{"compound": "amorphous SiC:H with a hydrogen content of 42 at.% (simulation cell Si40C44H60)", "system": "reaction Si-C + H2S → Si-SH + H-C of one molecule with one Si-C bond, at the bond with the lowest transition state found", "method": "r2SCAN on r2SCAN+rVV10 geometries", "remark": "barely checked against measurements; the glass is a bond-switching model; probably about 0.2 eV too low, to judge by coupled cluster on molecules", "transition-state energy above the molecule's lowest state beside the bond [eV]": 1.04}
{"compound": "4H-SiC:Be (P63mc, [Be] = 1.3×10²¹ cm⁻³, 2.78% of Si sites)", "system": "periodic array of neutral dopants, site beside 4 C (hexagonal), at the undoped r2SCAN lattice, site symmetry 3m, no spin-orbit coupling", "method": "LAK on r2SCAN geometries", "remark": "not checked against measurements; another form is close in energy, and other methods may prefer it; one dopant per cell can't show mixed charge states", "ratio of free-hole concentration to dopant concentration": 2}
{"compound": "amorphous HfO2 on monolayer MoS2", "system": "Hf atom (bonded to 5 O at 1.90 to 2.12 Å; 2.2 Å from the defect's centre; 5.2 Å into the amorphous HfO2 from the interface) at an O vacancy (charge +2; 3.1 Å into the amorphous HfO2 from the interface) in a stack", "method": "r2SCAN ΔSCF on HSE06+D3(BJ) geometries", "remark": "atoms' shifts narrowly missed their lab check; one small model of the interface; the frozen core made Hf's shifts 21% too large in test molecules", "XPS binding-energy shift of Hf 4f from the same atom's defect-free value [eV]": 0.78}
{"compound": "reaction CuI* + Al* → AlI* + Cu* on Al/Cu-terminated η2-CuAl(001) (axes b < c < a)", "method": "RPBE//rev-vdW-DF2", "energy barrier measured from the isolated adsorbed reactants [eV]": 0.69}
{"compound": "decomposition of Co(CO)3(NO)* to Co(CO)2(NO)* + CO* on CH3-covered Al/Co-terminated CoAl(110) at 4.4 CH3/nm²", "system": "0.91 nm² cell", "method": "rev-vdW-DF2", "remark": "this method missed its lab check on clean surfaces' barriers; the saddle has no imaginary mode on a rigid slab; the layer rearranges into a higher form than its reference, and a lower one may exist; further bonds break past the saddle", "Ea,app (from the gas-phase reactant) [eV]": -2.38, "transition-state destabilization relative to the clean surface, both energies referenced to the gas (positive = less stable) [eV]": 0.31}
{"compound": "dissociation of adsorbed HCOOH into adsorbed HCOO and H on CH2CHCH2-precovered Rh(211) (2.8 CH2CHCH2 per nm²)", "system": "1.07 nm² cell", "method": "rev-vdW-DF2", "remark": "not checked against measurements", "ΔrE for separately adsorbed species [eV]": -0.82}
{"compound": "interstitial O near the interface of amorphous SiO2 on amorphous InGaZnO4 (model 2)", "system": "6.3 Å into the amorphous InGaZnO4 from interface 2, bonded to 1 Ga + 1 In + 1 Zn at charge +2, bonded to 1 Ga + 1 In + 1 Zn at charge -2", "method": "TASK", "remark": "one site in one model; the glass itself may hold the carrier; the defect moves or rebonds away from this site; not converged with the cell's size; its depth differs with its charge; the same calculation in HSE06 missed its lab check", "0/-2 CTL referenced to the VBM of amorphous InGaZnO4 [eV]": 0.70}
{"compound": "amorphous In-Ga-Zn-O (In:Ga:Zn = 2:3:1)", "system": "O atom (of a hydroxyl; neighbours In at 2.23 Å (which has 6 O), In at 2.26 Å (5 O), In at 2.40 Å (6 O); H at 0.984 Å; 0.98 Å from the defect) at interstitial H (charge +1; as a hydroxyl; nearest metals Ga at 2.5 Å, In at 2.6 Å, In at 2.6 Å, In at 2.8 Å and Zn at 3.2 Å)", "method": "LAK on r2SCAN geometries", "remark": "such values missed their lab check; a learned potential made the glass; includes a lasting rearrangement of the glass", "¹⁷O quadrupole coupling constant (C_Q) [MHz]": -5.27, "ηQ": 0.14}
{"compound": "single Cl atom on free-standing graphene with a divacancy whose 4 edge carbons are substituted by N", "system": "where it lands", "method": "rev-vdW-DF2 on r2SCAN+rVV10 geometries", "magnetic moment from the integrated net spin density [Bohr magnetons]": 1}
{"compound": "amorphous Ga-Zn-O with Ga:Zn = 1:2", "system": "O atom (bonded to 1 Ga and 3 Zn; 3.94 Å from the defect) at an O vacancy (charge 0; the missing O was bonded to 1 Ga and 3 Zn; nearest metals Zn at 1.7 Å, Zn at 1.8 Å, Zn at 1.9 Å, Ga at 3.0 Å and Zn at 3.2 Å)", "method": "LAK on r2SCAN geometries", "remark": "such values missed their lab check; a learned potential made the glass; includes a lasting rearrangement of the glass", "¹⁷O quadrupole coupling constant (C_Q) [MHz]": -2.58}
{"compound": "hydroxylated bixbyite In2O3(111) with 3.4 bridging OH/nm²", "system": "reaction O-InCl2* + H2O → O-InCl(OH)* + HCl (co-reactant's ligand exchange; following O-H* + InCl3 → O-InCl2* + HCl; the grafted In is bonded to one O and one OH of the surface), 1.78 nm² cell", "method": "transition-state theory on rev-vdW-DF2//r2SCAN+rVV10", "remark": "r2SCAN+rVV10 missed its lab check on barriers; a higher saddle may lie on the way; the products lie above the transition state; the saddle may be that of another motion", "lg(k/s⁻¹), adsorbed state → TS, at 400 °C": 3.6}
{"compound": "monoclinic ZrO2", "system": "Ca_Zr–Cl_O, charge -2, spin 1/2, on the O site with 3 Zr at a mean 2.09 Å, about C1 symmetry, nucleus: Zr with 7 O at 2.06 to 2.29 Å, 5.56 Å from the atom with the most spin", "method": "PBEsol on HSE06 geometries", "remark": "hardly checked against measurements for such a metal; the orbital term is left out, and may be large; the isotropic part lacks core polarization", "⁹¹Zr dipolar hyperfine term T (A∥ = a_iso + 2T) [MHz]": 0.48}
{"compound": "Si3H8 on CoSi2(111), Si termination, precovered with 4.0 (Cp) per nm²", "system": "1.49 nm² cell", "method": "optB88-vdW//rev-vdW-DF2", "remark": "the same calculation in rev-vdW-DF2 missed its lab check on clean surfaces; the layer has a lower arrangement that the search missed", "E_ads (negative if bound) [eV]": -0.74}
{"compound": "(101) surface of α-cristobalite SiO2 with 4.9 Q³ silanols/nm²", "system": "band of the Si-O stretch of O bonded to Al and Si (mixed with the bend of OH bonded to Al and Si; one mode per cell) at the reacting site after the step O-SiMe3* + AlMe2(OiPr) → O-AlMe(OiPr)* + SiMe4 (earlier: SiMe3(NMe2) binds at O-H and loses NMe2 as HNMe2), 1.6 nm² cell", "method": "DFT-PBEsol", "remark": "not checked against measurements; the product may have lower forms; rough, from few k-points", "infrared band strength per cell, summed over the two in-plane axes [km/mol]": 290}
{"compound": "polar orthorhombic (space group No. 29) Hf0.5Zr0.5O2 with Sr on 3.12% of cation sites, compensating V_O on 1.56% and uncompensated V_O on 3.12% of O sites", "system": "stress-free, one quasi-random Zr16Hf15SrO61 cell, single domain, axis 1 the long one and 3 along the polarization as counted from fluorite", "method": "DFT (LDA)", "remark": "not checked against measurements", "elastic stiffness C44 [GPa]": 83, "elastic stiffness C55 [GPa]": 86, "elastic stiffness C66 [GPa]": 120}
{"compound": "O3 on P-dimer-terminated InP(100)-(2×2) with an H coverage of one per dimer", "system": "coverage 0.72 per nm², intact", "method": "rev-vdW-DF2//r2SCAN+rVV10", "remark": "not checked against measurements; at best metastable, as a reacted form is lower in r2SCAN+rVV10; a bond of the surface opens", "adsorption energy E_ads (negative = exothermic) [eV]": -2.61}
{"compound": "single Ru adatom at a square-microfaceted A step of Ru(0001) whose edge has Zn in every third site", "method": "DFT-PBEsol", "remark": "the same calculation in r2SCAN+rVV10 missed its lab check on barriers; the adatom is metastable, as it's lower once it enters or rearranges the surface; the added element's arrangement is assumed", "excess energy of the exchange-descent transition state over the terrace-diffusion transition state [eV]": 0.007}
{"compound": "(-111) face of monoclinic-phase HfO2 hydroxylated to 2.3 terminal and 2.3 bridging OH nm⁻² with 2.3 coadsorbed H2O nm⁻²", "system": "N atom (in C6H19HfN3; bonded to H, 2 C and Hf; donating an H bond to O) of reacted Hf(NMe2)4 (split into C6H19HfN3 (with H from the slab, on Hf and O) and C2H7N (with H from the slab, with no bond to the surface)), coverage 0.76 per nm²", "method": "HSE06 ΔSCF on r2SCAN+rVV10 geometries", "remark": "not checked against measurements; other products may be lower", "N 1s CLS vs. the N site with one Hf and 2 C as bonded neighbours in gas-phase TDMAHf [eV]": 1.97}
{"compound": "amorphous In-Zn-O with In:Zn = 1:5", "system": "Zn atom (bonded to 4 O; 2.64 Å from the defect) at an O vacancy with one H 2.3 Å away (charge -1; as H on metal; the missing O was bonded to 1 In and 4 Zn; the metals nearest to the vacant site are Zn at 1.5 Å, Zn at 1.7 Å, Zn at 2.0 Å, Zn at 2.4 Å and In at 2.4 Å)", "method": "DFT (r2SCAN)", "remark": "not checked against measurements; a learned potential made the glass; it may ionize in a larger cell; metals trap two of the electrons, and in HSE06 such forms are almost never as stable as charge +1; without the cell's charged background, about 0.2 eV higher per unit of positive charge; with the core hole its sign may differ", "initial-state Zn 1s core-level binding energy shift relative to the Zn average in the defect-free film [eV]": -0.02, "Zn 1s BE shift (initial state only, same atom, defective minus pristine) [eV]": -0.06}
{"compound": "O interstitial near the Si(111) interface with SiO2", "system": "0.6 Å into the Si from interface 1, bonded to 2 Si at charge 0, bonded to 2 Si at charge -2, Fermi level at the VBM of Si, against O2 molecules", "method": "hybrid DFT (HSE06)", "remark": "one site in one model; not checked against measurements", "E_form(q = 0) [eV]": -3.76}
{"compound": "MoSi2", "space_group": "I4/mmm", "system": "cleavage through a sheet of Al on Si sites in the (001) plane, C11b structure, 2.44 Al per nm² or 1 per 4 primitive cells of the plane, neutral cell, cut between atomic planes 1.33 Å apart, with Si outermost on both sides", "method": "DFT (r2SCAN)", "remark": "not checked against measurements", "change in the work of rigid separation from the pure host value, per aluminum atom [eV]": -0.09, "peak tensile stress in unrelaxed cleavage [GPa]": 33.7, "relative change in peak traction with respect to the pure crystal [%]": -4.6}
{"compound": "rock-salt ZrN", "space_group": "Fm-3m", "system": "P on Zr's site", "method": "RPBE", "remark": "not checked against measurements", "lowest eigenvalue of the elastic dipole tensor (positive for lattice expansion) [eV]": -1.6, "second-largest principal component of the elastic dipole tensor (positive if the defect expands the lattice) [eV]": -1.6, "largest eigenvalue of the defect force-dipole tensor (positive when the defect expands the lattice) [eV]": 2.3}
{"compound": "layered hexagonal (held flat) GaN with Be on 16.7% of the cation sites and Zr on 16.7% of the cation sites", "system": "stress-free, one quasi-random Ga32Be8Zr8N48 cell", "method": "DFT-PBEsol", "remark": "not checked against measurements", "energy difference from the wurtzite phase, E − E_wurtzite [meV per formula unit]": 272.8}
{"compound": "amorphous InGaZnO4 of low density (5.53 g/cm³)", "system": "O atom (of those within 4 Å) whose 1s level changes most at an O vacancy (charge +2)", "method": "LAK with a full core hole on r2SCAN geometries", "remark": "such values missed their lab check; a learned potential made the glass; some sites include a lasting rearrangement of the glass", "mean change in the oxygen K-edge X-ray absorption onset energy of the same atom on introducing the defect (33 sites) [eV]": -0.22, "O K-edge absorption onset shift relative to the same atom without the defect, minimum over 33 sites [eV]": -1.31, "defect-induced shift of the O K-edge XAS onset for the same atom (highest of 33 sites) [eV]": 0.67, "SD (1σ) of the shift in O K-edge XANES onset energy over 33 sites [eV]": 0.52, "site-averaged O K-edge onset shift ΔE_onset for O bonded to 1 Ga and 3 Zn (3 sites, relative to the same atom in the defect-free cell) [eV]": 0.05, "site-averaged O K-edge onset shift ΔE_onset for O bonded to 2 In and 1 Ga (5 sites, relative to the same atom in the defect-free cell) [eV]": -0.31}